When the point defect Ge_Sn in a sheet of SnPtO₄ (dopant: Ge, 16.7%) is calculated with DFT (LDA), the IP is 7.77 eV. When the point defect S_Te⁰ in ordered In₀.₇₅Ga₀.₂₅Te₀.₂₅S₀.₇₅ (space group Pm) (32 atoms per supercell) is calculated with DFT (LDA), the calculated largest spacing between adjacent energy levels near the Fermi level is 1.131 eV and the calculated gap between the highest occupied and lowest unoccupied levels is 1.131 eV. When Pt substituting for Ru in Zr2RuZn (space group P4/mmm) (1 in 8) is calculated with PET-OMat-S (machine-learned potential), the substitutional energy is -0.64 eV. When TiNiSnS3 (space group P21/m) is calculated with DFT (r2SCAN) (remark: doubtful: it includes the strain energy of another functional's geometry), the formation energy from the elements is -0.90 eV/atom. When Y substituting for Ca in SrCaPI (space group R3m) (1 in 7) is calculated with hybrid DFT (HSE06) (remark: doubtful), the total spin moment ms of the cell is 0.250 Bohr magnetons and the max. atomic spin moment ms is 0.038 Bohr magnetons. When the point defect Ti_Al (site 1 of 2) in D022 TaAl₃ (dopant: Ti, 3.7%) is calculated with DFT (r2SCAN), the density of states N(E) averaged over approximately EF ± 0.4 eV is 0.218 states/eV per atom. When CaRu₂As₂ (space group I4/mmm) is calculated with LDA (VWN), the density of states N(E) averaged over approximately EF ± 0.2 eV is 0.304 states/eV per atom. We ran hybrid DFT (HSE06) on the point defect Si_Ga in ZrAuGa (space group Pnma) (1 in every 8 substituted) (remark: doubtful: it includes the strain energy of another functional's geometry) and found that its substitutional energy is -0.16 eV. When the Mg₂ZnTe₃(010) surface (space group Cc) (thickness t = 20.1 Å) is calculated with hybrid DFT (HSE06), the calculated energy band gap is 2.96 eV. We ran PET-OMAD-S (machine-learned potential) on Cu2ZnSiSe2Te2 (space group Fmm2) and found that its compression modulus is 62 GPa. We ran hybrid DFT (HSE06) on the point defect As_O (2-fold site) in MgV₂O₆ (space group C2/m) (1 in every 36 substituted) (remark: doubtful: it includes the strain energy of another functional's geometry) and found that its substitutional energy is 5.79 eV. We ran DFT-PBEsol on the TiMn₂O₆(101̄0) surface (space group P3̄1m) (thickness t = 8.3 Å) (remark: not the ground state) and found that its net spin moment is 0.67 Bohr magnetons per atom. We ran DFT-PBEsol on Ti₂MoAu (space group P4/mmm) and found that its density of states N(E) averaged over approximately EF ± 0.4 eV is 0.851 states/eV per atom. When the point defect V_Sb⁰ in BaCaSb (space group P4/nmm) (24-atom supercell, referenced to the pure elements) is calculated with optB88-vdW (remark: doubtful: it includes the strain energy of another functional's geometry), the E_f is 4.10 eV. We ran DFT (r2SCAN) on the Ba₃Mg₂(110) surface (space group P4/mmm) (thickness t = 9.1 Å) and found that its density of states N(E) averaged over approximately EF ± 0.2 eV is 1.273 states/eV per atom. We ran WC on the point defect Ba_Ca (next to 6 Au and 2 Pd) in Ca₆PdAu₅ (space group C2/m) (1 in every 18 substituted) and found that its density of states N(E) averaged over approximately EF ± 0.4 eV is 0.568 states/eV per atom. We ran DFT (r2SCAN) on LuCo₃B₂ (space group P6/mmm) and found that its density of states N(E) averaged over approximately EF ± 0.4 eV is 0.566 states/eV per atom. When the point defect V_Te⁰ (site 5 of 6) in a sheet of Bi₅SbSe₃Te₆ (30-atom supercell, referenced to the pure elements) is calculated with r2SCAN+rVV10 (remark: doubtful: it includes the strain energy of another functional's geometry), the E_f is 1.88 eV. When the Mn₃Cu₄Ge₂(101̄0) surface (space group P6̄2m) (thickness t = 17.9 Å) is calculated with r2SCAN+rVV10, the net spin moment is 1.25 Bohr magnetons per atom. When Ga substituting for Zn (site 3 of 4) in MgZn2O3 (space group Amm2) (1 in 8) is calculated with hybrid DFT (HSE06) (remark: doubtful: it includes the strain energy of another functional's geometry), the substitutional energy is 0.71 eV. When the (100) surface of ScTi2N2 (space group Immm) (9.3 Å film) is calculated with vdW-DF2 (remark: doubtful: it includes the strain energy of another functional's geometry), the surface energy is 2.17 J/m2. We ran SG4 on the point defect I_Se in Ti₅Se₄ (space group I4/m) (1 in every 12 substituted) and found that its density of states N(E) averaged over approximately EF ± 0.4 eV is 0.708 states/eV per atom. We ran hybrid DFT (HSE06) on the point defect V_Zn⁰ (site 1 of 3) in Sr₄Zn₃Ge (space group Pmm2) (32 atoms per supercell) and found that its density of states N(E) averaged over approximately EF ± 0.4 eV is 0.576 states/eV per atom. We ran r2SCAN+D3(BJ) on Nb₇AlB₆ (space group P1̄) (small pair separation) and found that its density of states N(E) averaged over approximately EF ± 0.4 eV is 0.253 states/eV per atom.